DFT results

We ran r²SCAN molecular dynamics on the recoil ejection of SiF3 from the surface of Si0.5Ge0.5(100)-(2×1):H surface (initially one H per dimer atom) with HF added at a coverage of 2.4 nm⁻² (SiF3 with 1 Si-Ge bond to the surface given 4.088 eV of translational energy straight out along the normal, its Si starting 1.01 Å under the highest atom, single run in a 1.22 nm² cell at 0 K) and found that its magnetic moment within the SiF3's atomic spheres (at 17.8 fs) is 0.00 μB, its magnetic moment within the SiF3's atomic spheres (at 37.3 fs) is 0.00 μB, its magnetic moment within the SiF3's atomic spheres (at 59.8 fs) is 0.00 μB, its magnetic moment within the SiF3's atomic spheres (at 89.8 fs) is 0.00 μB and its magnetic moment within the SiF3's atomic spheres (at 131.8 fs) is 0.39 μB.

When the recoil ejection of SiF3 from the surface of HF-modified H-Si(111) (originally one H on each top Si, 5.2 HF/nm² added) (single trajectory, recoil energy 6.271 eV, whole SiF3 group kicked along the outward surface normal, 1 Si–Si bond to the surface, group's Si atom 1.13 Å below the topmost atom, 1.15 nm² cell, 0 K) is calculated with r²SCAN molecular dynamics, the magnetic moment within the SiF3's atomic spheres (at 146.8 fs) is 0.00 μB and the magnetic moment within the SiF3's atomic spheres (at 191.8 fs) is 0.02 μB.